1. TaAlCo2Cu2 in Imm2: vdW-DF3-opt1 (remark: doubtful: it includes the strain energy of another functional's geometry) excess enthalpy over a mechanical mixture of F-43m TaAlCo₄ and F-43m TaAlCu₄ -6.767 meV per atom